First-principles data

Formula; Space group; System; Method; Remark; Formation energy [eV]
Ca2MgPt7P3; I-4m2; neutral Pt vacancy (V_Pt) (site 4 of 4), 26 atoms per supercell, pure elements as reference; optPBE-vdW; doubtful: it includes the strain energy of another functional's geometry; 1.5
CsCl-type YIn; -; neutral C in an interstitial position (C_i), supercell size: 32 atoms, chemical potential limit: Y-rich; HSE06; doubtful: it includes the strain energy of another functional's geometry; 0.4